Computed values

At the Boltzmann equation in r²SCAN+rVV10 level, SrAgTeF (space group P4/nmm) shows a relative coherence contribution to the lattice thermal conductivity at 300 K (BTE, r2SCAN) of 14.26 %, a highest-to-lowest directional ratio of lattice thermal conductivity κl at 300 K obtained by solving the BTE with r2SCAN force constants of 1.44, a r2SCAN BTE phonon thermal conductivity κph in the direction of poorest heat conduction at 300 K of 0.73 W/mK, an average frequency-normalised phonon linewidth at 300 K (Boltzmann transport, r2SCAN) of 7.94 % and a mean phonon thermal conductivity κph at 300 K calculated using r2SCAN with van der Waals corrections of 0.948 W/mK.